DFT results

rhombohedral Bi2Te3 (space group R-3m), gap: own, wavelength: 589, thickness: 500 by r2SCAN+D3 with independent particles and r2SCAN+D3's gap, at 589 nm -> refractive index at 589 nm 6.54, birefringence at 589 nm 1.153; vs expt.: refractive index 9 (at 15000 nm)
Na2Li3Hg2Bi5 (space group I4mm) by r2SCAN+rVV10, for the best-conducting or the mean polarisation -> energy of the lowest plasmon for the best-conducting or the mean polarisation 11.51 eV